Formula, Symmetry, measured, Theory, Calculated bandgap [eV]
Sr3Mg2Li2As4, "P-3m1, No. 164", -, r2SCAN0, 2.64
SiC, "P-4m2, No. 115", "SiC (hexagonal, P63mc): band gap 3.26 eV", MS-B86bl, 0.00